titanium tungsten nitride (TiWN2) (space group R-3m, #166) by GGA-PBE → density of states within about 0.2 eV of the Fermi level 0.535 states/eV per atom, mean Fermi velocity 6.000 10⁵ m/s
Be2Ti (space group Fd-3m), at 9 GPa by GGA-PBEsol → density of states within about 0.2 eV of the Fermi level 0.531 states/eV per atom, spin polarisation near the Fermi level -3.97 %, largest spin moment on one atom 0.598 μB
nickel antimonide (Ni3Sb) (space group Pm-3m, #221) by r²SCAN → density of states within about 0.2 eV of the Fermi level 0.844 states/eV per atom, mean Fermi velocity 2.792 10⁵ m/s
tin lead silicide (Sn2PbSi5) (space group Pm, #6), +2.4% biaxial strain in the (001) plane by GGA-PBEsol → density of states within about 0.2 eV of the Fermi level 0.041 states/eV per atom